{"compound": "Mg3PBr3", "space_group": "Pm", "method": "PBEsol+D3(BJ)", "remark": "doubtful", "hole mass (harmonic mean over directions) [m_e]": 0.603}
{"compound": "TaNiGa", "space_group": "F-43m", "system": "(001) biaxial strain, ε = -2%", "method": "DFT (r2SCAN)", "energy relative to the unstrained cell [meV/atom]": 13.24, "mean in-plane stress, positive in tension [GPa]": -7.025}
{"compound": "YScCdAg", "space_group": "P4mm", "method": "PET-MAD-S 1.6 (machine-learned potential)", "volume [Å³/atom]": 22.9}
{"compound": "Mg2HgZn3O6", "space_group": "P3m1", "method": "r²SCAN+rVV10", "volume [Å³/atom]": 12.5}
{"compound": "ordered Sr0.5Ca0.5O2", "space_group": "C2", "system": "(001) biaxial strain, ε = -3%", "method": "WC", "computed smallest direct gap [eV]": 3.335}
{"compound": "W2SeS2Te", "space_group": "P1", "method": "DFT (LDA)", "remark": "doubtful: it includes the strain energy of another functional's geometry", "energy of mixing from W2S3Te and W2Se3Te in the Cm structure [meV/atom]": 5.802}
{"compound": "Ca3AsBrCl2", "space_group": "P4/mmm", "method": "DFT (PBEsol)", "volume [Å³/atom]": 27.2}
{"compound": "Cs2KRbPt2C4", "space_group": "Cm", "system": "(010) biaxial strain, ε = -2%", "method": "hybrid DFT (HSE06)", "lowest optical phonon at the zone centre (negative if imaginary) [cm⁻¹]": 14.64}
{"compound": "TiCo2Al2", "space_group": "I4/mmm", "system": "at 6 GPa", "method": "hybrid DFT (HSE06)", "remark": "doubtful: it relaxed to a cell whose proportions differ from the given one's by over 8%", "computed band gap [eV]": 0.00}
{"compound": "cubic calcium metagermanate perovskite", "method": "AFQMC", "bulk modulus [GPa]": 207, "experiment": "CaGeO3 (GdFeO3-type perovskite, Pnma): bulk modulus = 194 GPa (isothermal, from high-pressure compression)"}
{"compound": "La3LuO6", "space_group": "P3m1", "system": "at 20 GPa", "method": "r²SCAN-L", "computed band gap [eV]": 3.99}
{"compound": "HfNbSi2CGe3", "space_group": "Cm", "method": "DFT (PBEsol)", "lowest optical phonon at the zone centre (negative if imaginary) [cm⁻¹]": 64.90}
{"compound": "PbZn4Se5", "space_group": "Imm2", "method": "DFT (r2SCAN)", "lowest optical phonon at the zone centre (negative if imaginary) [cm⁻¹]": 23.05, "mean electronic relative permittivity": 7.000, "long-wavelength refractive index (mean over directions)": 2.646}
{"compound": "BaSrCa2O2Te2", "space_group": "P3m1", "system": "(0001) in-plane biaxial strain of +3.6%, no out-of-plane cell relaxation", "method": "CHGNet 0.3.0 (machine-learned potential)", "energy relative to the unstrained cell [meV/atom]": 20.94, "mean in-plane stress, positive in tension [GPa]": 2.852}
{"compound": "stannite-type Cu2HgSnTe4", "method": "DFT (PBEsol)", "volume [Å³/atom]": 29.5}
{"compound": "Ge3SnC4", "space_group": "Pm", "method": "GFN1-xTB (tight binding)", "density of states within about 0.2 eV of the Fermi level [states/eV per atom]": 0.256}